With r²SCAN, we obtain for nickel incorporated on the rhodium sublattice in Mg₄IrRhSn₂ (space group P-6m2) (1 in 4) (remark: doubtful) a substitution energy of 0.75 eV.